Simulation summary

Q: What does r2SCAN give for Zr₂Fe₃Co [#194]?
A: The (ρλ)_max (worst transport axis) is 18.7 ×10⁻¹⁶ Ω m² and the degree of spin polarization of the current is 28 %.

Task: estimate the r²SCAN+rVV10 result for Rb2CaThS4 [P2/m].
Answer: effective electron mass in the b direction 0.56 mₑ, effective mass of electrons in the [101] direction 0.61 mₑ and electron m* at 6° relative to [10−1] 2.8 mₑ

Task: estimate the r²SCAN+U result for cubic spinel CuRh₂O₄.
Answer: interband contribution to ε2 at 3 eV 7.4 and interband contribution to ε2 at 5 eV 2.9

Q: What does r2SCAN give for Au₂Sn₃ [#12]?
A: The E_form is -0.06 eV/atom.

Task: estimate the r2SCAN result for Mg₅VRh₆ [#65].
Answer: average QTAIM charge of Mg 1.59 e, average QTAIM charge of V 1.23 e and average QTAIM charge of Rh -1.53 e

Q: What does r2SCAN give for BaRuIn3 [Pm-3m]?
A: The λ at the reflectance dip is 450 nm and the dip reflectivity R_dip is 43 %.

Q: What does r2SCAN give for Sc2Fe3Al [P63/mmc]?
A: The real part of the dielectric constant at a wavelength of 633 nm is -2.7 and the ε2 at 633 nm is 21.

Q: What does r²SCAN+rVV10 shifted to the HSE06 gap give for Tl₃Ca₂PaS₆ [#12]?
A: The long-wavelength index of refraction is 2.52, the ε∞ is 6.33, the optical constant n at 589 nm is 2.69, the zero-frequency electronic birefringence Δn(0) is 0.117, the optical anisotropy Δn (589 nm) is 0.144 and the direct absorption onset at α = 1 μm⁻¹ is 3.10 eV.